Task: estimate the DFT-PBEsol result for rhombohedral SrNiSi2 (No. 166).
Answer: Debye temperature Θ_D from the average sound velocity 422.0 K

Q: What does DFT-r2SCAN give for the neutral point defect Nb_i in trigonal ZnNbF6 (No. 149) (24-atom supercell, referenced to the pure elements)?
A: The defect formation enthalpy ΔH_f is 0.56 eV.

Task: estimate the r2SCAN+D3(BJ) result for the point defect Cl_S (site 3 of 4) in orthorhombic Nb2MoReS8 (No. 44) (substitution level 1/16) (remark: doubtful: the average over energy may be far from the value at the Fermi level itself, and can even change the other way).
Answer: DOS within ~0.4 eV of E_F 0.409 states/eV per atom

Task: estimate the SevenNet-0 (machine-learned potential) result for the point defect I_S (site 3 of 3) in hexagonal gallium sesquisulfide (substitution level 1/18).
Answer: ΔE_sub 0.27 eV

Q: What does DFT-r2SCAN give for Na substituting for Cd in chalcopyrite CdSnP2 (I-42d) (1 in 10)?
A: The unit-cell edge length a is 5.957 Å, the c-axis length is 11.57 Å, the average bond length at the dopant site (4 nearest neighbors) is 2.676 Å and the lattice volume change on a per-atom basis is 0.593 %.

Task: estimate the mBEEF result for the (10-10) facet of hexagonal CaPt2In (No. 194) (7.9 Å thick) (remark: doubtful: it includes the strain energy of another functional's geometry).
Answer: E_surf 1.21 J/m^2

Q: What does DFT-r2SCAN give for the point defect Sb_Si in orthorhombic TiRuSi (No. 62) (Sb doping level: 12.5%)?
A: The DOS within ~0.4 eV of E_F is 0.461 states/eV per atom.

Task: estimate the DFT-PBEsol result for the point defect Sn_Si in orthorhombic Ta5B2Si (No. 69) (substitution level 1/4).
Answer: ΔE_sub 2.52 eV